Simulation summary

DD-r2SCANH gives monoclinic CuCdAlS₃ (space group #8) a calculated VBM–CBM gap of 2.28 eV. DFT-HSE06 gives cubic MgZrIrAl (space group #216) (fixed MgZrIrIn cell) (remark: without LO-TO splitting) a highest Γ-point phonon frequency of 305 cm-1. DFT-HSE06 predicts that Sr2Ir2SnSi (space group P4mm) (remark: doubtful: it relaxed to a cell whose proportions differ from the given one's by over 8%) has an atomic volume of 25.4 Å3/atom. MACE-MPA-0 (machine-learned potential) predicts that CuAu2Zn (space group P4/mmm) has an elastic constant C44 of 55.25 GPa, a Poisson's ratio (Hill) of 0.408, a polycrystalline longitudinal sound velocity of 3.342 km/s, a transverse elastic wave velocity in the polycrystal of 1.315 km/s and a θD from the mean sound velocity of 177.8 K. optPBE-vdW gives Zr2VRh (space group P4/mmm) a density of electronic states g(E) within roughly 0.2 eV on either side of the Fermi level of 1.221 states/eV per atom and an average Fermi velocity of 2.981 10⁵ m/s. DD-r2SCANH predicts that orthorhombic ordered In₀.₂₅Ga₀.₂₅Al₀.₅N (space group #25) has a calculated VBM–CBM gap of 3.55 eV. DFT-PBEsol predicts that cubic MnWV₄ (space group #216) has an atomic volume of 13.4 Å3/atom. rVV10 predicts that trigonal TiPt₂Se₄Te₂ (space group #164) (uniaxial strain ∥ [112̄0]: +2%, transverse dimensions constant) has a density of electronic states g(E) within roughly 0.2 eV on either side of the Fermi level of 0.405 states/eV per atom, a spin polarisation of the electronic states near the Fermi level of 54.31 %, a highest spin moment of any atom of 0.314 μB, a ΔE vs. the undeformed cell of 3.518 meV atom⁻¹ and a σ_uniaxial (tensile > 0) of 2.325 GPa. PET-OMat-S (machine-learned potential) gives tetragonal Sr₃MgIn₂ (space group #123) a G_VRH of 17.81 GPa, a Young's modulus (Voigt–Reuss–Hill average) of 43.45 GPa, an elastic constant C11 of 41.91 GPa, an elastic constant C12 of 17.62 GPa, an elastic constant C13 of 18.62 GPa and an elastic constant C33 of 39.26 GPa. DFT-r2SCAN gives rhombohedral Ge₂Si₂C (space group #160) ((0001) biaxial strain, ε = +2.4%) a (0001) out-of-plane strain of -0.844 %. DFT-r2SCAN gives rhombohedral KIrSe₂ (space group #160) a lattice constant a of 3.866 Å, a unit cell dimension c of 21.45 Å, a crystal density of 6.984 g/cm³ and an average nearest-neighbor distance ⟨dNN⟩ of 2.708 Å. AM05 predicts that hexagonal KAgTe (space group #187) has a calculated smallest direct gap of 0.482 eV. HSE06+BSE gives orthorhombic ordered Mg₀.₅Zn₀.₅O (space group #59) ((100) biaxial strain, ε = -1.5%) a refractive index at 589 nm including excitonic effects of 1.958. DFT-HSE06 predicts that rhombohedral ordered Sn₀.₆Si₀.₃Ge₀.₁ (space group #160) (at 6 GPa) has an atomic volume of 26.6 Å3/atom. DFT-HSE06 gives trigonal Ba₃Mg₂Cu₂P₄ (space group #164) (fixed Ba₃Mg₂Cu₂As₄ cell) a lowest zone-center optical phonon frequency (negative if imaginary) of 46.70 cm-1. DFT-PBEsol predicts that orthorhombic IrNiGeSi (space group #26) has an atomic volume of 13.7 Å3/atom.